Crystal  Space group  Case  Theory  Result
Mg2Cd4Hg2AsTe7  #1  close pair  PET-MAD-S 1.6+D3(BJ) (machine-learned potential)  pair binding energy (negative = bound) 0.292 eV
V4AgTe8 (vanadium silver telluride)  #119  selenium-on-tellurium substitution (4-fold site), 1 in 16  DFT (PBEsol)  average DOS within approximately ±0.4 eV of the Fermi level 0.570 states/eV per atom; near-EF spin polarization 24.15 %; net μ_spin per cell 12.66 μ_B; maximum site-projected spin moment 1.619 μ_B